Calculated properties

* Mn-Co-Ga-Sn compound Mn3Co6Ga2Sn in P-3m1, #164, under uniaxial strain of -3.6% in the [0001] direction: RPBE (remark: doubtful: the average over energy may be far from the value at the Fermi level itself, and can even change the other way) spin polarisation in the vicinity of the Fermi level 62.53 %